First-principles data

According to r2SCAN molecular dynamics, the recoil ejection of Mo from the surface of S-modified Mo(100) (10.1 S nm⁻² added to the bare surface) (kick along the outward normal to Mo, 9 Mo-Mo and 4 Mo-S bonds to the surface, 1.56 Å below the highest atom, 0.79 nm² cell at 0 K, one trajectory at 11.1 eV recoil) has a magnetic moment within the Mo's atomic spheres (at 12.8 fs) of 0.00 μB, a magnetic moment within the Mo's atomic spheres (at 23.74 fs) of 1.53 μB, a magnetic moment within the Mo's atomic spheres (at 38.67 fs) of 2.89 μB, a magnetic moment within the Mo's atomic spheres (at 52.04 fs) of 3.39 μB, a magnetic moment within the Mo's atomic spheres (at 69.43 fs) of 3.79 μB and a magnetic moment within the Mo's atomic spheres (at 88.99 fs) of 4.05 μB.